Simulation summary

KCuHfSe3 (space group Cmcm); r2SCAN+rVV10; formation energy per atom: -1.29 eV atom⁻¹
ScRh3B (space group Pm-3m), (110)-oriented surface; r²SCAN; surface energy: 2.29 J m-2
KCaLaH6 (space group P-6); derived from r2SCAN and from the RPA on formation and cohesion (on PBE's orbitals); RPA correction to the formation energy: 0.06 eV atom⁻¹
ScZrPd2 (space group Fm-3m); r²SCAN; volume: 18.3 Å³ per atom